(11-20) SnGe2 surface [P3m1], 8.5 Å layer with hydrogen surface passivation by WC -> electron affinity (EA) 3.57 eV
(11-20) InAlO3 surface [R3c], thickness t = 10.4 Å by PBE -> electron affinity (EA) 4.84 eV